Formula, Symmetry, Case, Functional, Remark, Result
TaN, P-6m2, "isolated 1.27 nm thick (10-10) slab, thickness: 10 atomic layers, surfaces: nonequivalent, top termination: Ta", RPBE on rescaled r²SCAN geometries, not checked against measurements, E − E_bulk per atom at 0 K 0.269 eV atom⁻¹; excess energy per unit nominal surface area at 0 K 2.50 J m⁻²
CoAl, Pm-3m, "isolated 0.4 nm thick (110) slab, 2 ML thick", r²SCAN on rescaled PBEsol geometries, not checked against measurements, E − E_bulk per atom at 0 K 0.833 eV atom⁻¹; excess energy per unit nominal surface area at 0 K 2.37 J m⁻²
WC, P-6m2, "isolated 0.51 nm thick (10-10) slab, thickness: 4 atomic layers, surfaces: nonequivalent, top termination: C", PBEsol on rescaled r²SCAN geometries, not checked against measurements, E − E_bulk per atom at 0 K 1.038 eV atom⁻¹; excess energy per unit nominal surface area at 0 K 4.05 J m⁻²
Pt, Fm-3m, "free-standing 1.25 nm diameter [111] nanowire, 55 atoms per repeat", GGA-PBEsol, not checked against measurements, E − E_bulk per atom at 0 K 0.694 eV atom⁻¹; excess energy per unit nominal surface area at 0 K 2.31 J m⁻²
Cu, Fm-3m, "free-standing 0.48 nm diameter [111] nanowire, 10 atoms per repeat", RPBE on rescaled r²SCAN geometries, not checked against measurements; partly reconstructed from the ideal cut, E − E_bulk per atom at 0 K 0.839 eV atom⁻¹; excess energy per unit nominal surface area at 0 K 1.35 J m⁻²
PtAl, P213, "isolated 0.84 nm thick (111) slab, 12 atomic planes, top and bottom surfaces differ, upper one terminated by Pt and cut 0.87 Å above the nearest underlying Al plane", PBEsol on rescaled r²SCAN geometries, not checked against measurements, E − E_bulk per atom at 0 K 0.448 eV atom⁻¹; excess energy per unit nominal surface area at 0 K 2.10 J m⁻²
MoSi2, I4/mmm, "freestanding [110]-oriented nanowire, 0.95 nm in diameter,, wire stoichiometry Mo8Si16, 24 atoms in the 1D unit cell", PBEsol on rescaled r²SCAN geometries, not checked against measurements; partly reconstructed from the ideal cut, E − E_bulk per atom at 0 K 0.919 eV atom⁻¹; excess energy per unit nominal surface area at 0 K 2.63 J m⁻²
NbP, I41md, "freestanding [110]-oriented nanowire, 0.42 nm in diameter,, wire stoichiometry Nb2P2, 4 atoms in the 1D unit cell", RPBE on rescaled r²SCAN geometries, not checked against measurements; the relaxation wasn't fully converged, E − E_bulk per atom at 0 K 1.653 eV atom⁻¹; excess energy per unit nominal surface area at 0 K 1.70 J m⁻²
WSi2, I4/mmm, "isolated 0.91 nm thick (110) slab, 4 ML thick", r2SCAN meta-GGA, not checked against measurements, E − E_bulk per atom at 0 K 0.444 eV atom⁻¹; excess energy per unit nominal surface area at 0 K 2.41 J m⁻²
Co, P63/mmc, "freestanding [0001]-oriented nanowire, 0.45 nm in diameter,, 6 atoms in one repeat length", GGA-PBEsol, not checked against measurements, E − E_bulk per atom at 0 K 1.767 eV atom⁻¹; excess energy per unit nominal surface area at 0 K 3.06 J m⁻²
Rh, Fm-3m, "isolated 1.21 nm thick (110) slab, 9 ML thick", PBEsol on rescaled r²SCAN geometries, not checked against measurements, E − E_bulk per atom at 0 K 0.400 eV atom⁻¹; excess energy per unit nominal surface area at 0 K 2.86 J m⁻²
TaSi2, P6222, "free-standing 0.48 nm diameter [2-1-10] nanowire, 6 atoms per repeat, as Ta2Si4", r2SCAN meta-GGA, not checked against measurements; partly reconstructed from the ideal cut, E − E_bulk per atom at 0 K 1.475 eV atom⁻¹; excess energy per unit nominal surface area at 0 K 1.97 J m⁻²
IrAl, Pm-3m, "freestanding [110]-oriented nanowire, 0.49 nm in diameter,, wire stoichiometry Al3Ir3, 6 atoms in the 1D unit cell", r2SCAN meta-GGA, "not checked against measurements; magnetic here, unlike the bulk, perhaps spuriously", E − E_bulk per atom at 0 K 1.963 eV atom⁻¹; excess energy per unit nominal surface area at 0 K 2.88 J m⁻²
Al3Sc, Pm-3m, "freestanding [111]-oriented nanowire, 0.61 nm in diameter,, wire stoichiometry Al9Sc3, 12 atoms in the 1D unit cell", r2SCAN meta-GGA, "not checked against measurements; magnetic here, unlike the bulk, perhaps spuriously", E − E_bulk per atom at 0 K 1.244 eV atom⁻¹; excess energy per unit nominal surface area at 0 K 1.77 J m⁻²
NiAl, Pm-3m, "isolated 0.61 nm thick (110) slab, 3 ML thick", RPBE on rescaled r²SCAN geometries, not checked against measurements, E − E_bulk per atom at 0 K 0.361 eV atom⁻¹; excess energy per unit nominal surface area at 0 K 1.44 J m⁻²
Ta, Im-3m, "isolated 1.17 nm thick (110) slab, 5 ML thick", PBEsol on rescaled r²SCAN geometries, not checked against measurements, E − E_bulk per atom at 0 K 0.494 eV atom⁻¹; excess energy per unit nominal surface area at 0 K 2.60 J m⁻²
CoSi2, Fm-3m, "isolated 3.1 nm thick (100) slab, 23 atomic planes, top and bottom surfaces terminated by silicon", PBEsol on rescaled r²SCAN geometries, not checked against measurements, "excess energy with respect to bulk at 0 K with diamond-cubic silicon as the reference for surplus atoms 0.089 eV atom⁻¹; nominal-area surface energy γ (0 K, excess atoms at the chemical potential of bulk Si in the diamond structure) 1.78 J m⁻²"
W, Im-3m, "free-standing 0.8 nm diameter [110] nanowire, 14 atoms per repeat", PBEsol on rescaled r²SCAN geometries, not checked against measurements, E − E_bulk per atom at 0 K 1.989 eV atom⁻¹; excess energy per unit nominal surface area at 0 K 4.02 J m⁻²
MoP, P-6m2, "freestanding [0001]-oriented nanowire, 0.76 nm in diameter,, wire stoichiometry Mo5P5, 10 atoms in the 1D unit cell", r2SCAN meta-GGA, "not checked against measurements; magnetic here, unlike the bulk, perhaps spuriously", E − E_bulk per atom at 0 K 0.986 eV atom⁻¹; excess energy per unit nominal surface area at 0 K 2.08 J m⁻²
Al, Fm-3m, "freestanding [100]-oriented nanowire, 2.35 nm in diameter,, 109 atoms in one repeat length", RPBE on rescaled r²SCAN geometries, not checked against measurements, E − E_bulk per atom at 0 K 0.165 eV atom⁻¹; excess energy per unit nominal surface area at 0 K 0.94 J m⁻²
RhAl, Pm-3m, "isolated 0.21 nm thick (110) slab, 1-atom-thick layer", PBEsol on rescaled r²SCAN geometries, not checked against measurements, E − E_bulk per atom at 0 K 1.774 eV atom⁻¹; excess energy per unit nominal surface area at 0 K 2.27 J m⁻²
Au, Fm-3m, "freestanding [111]-oriented nanowire, 0.47 nm in diameter,, 7 atoms in one repeat length", PBEsol on rescaled r²SCAN geometries, not checked against measurements, E − E_bulk per atom at 0 K 1.362 eV atom⁻¹; excess energy per unit nominal surface area at 0 K 1.49 J m⁻²
TaAs, I41md, "free-standing 0.62 nm diameter [100] nanowire, 6 atoms per repeat, as Ta3As3", RPBE on rescaled r²SCAN geometries, not checked against measurements, E − E_bulk per atom at 0 K 0.748 eV atom⁻¹; excess energy per unit nominal surface area at 0 K 1.05 J m⁻²
Ag, Fm-3m, "freestanding [110]-oriented nanowire, 0.78 nm in diameter,, 8 atoms in one repeat length", r2SCAN meta-GGA, not checked against measurements, E − E_bulk per atom at 0 K 0.588 eV atom⁻¹; excess energy per unit nominal surface area at 0 K 1.06 J m⁻²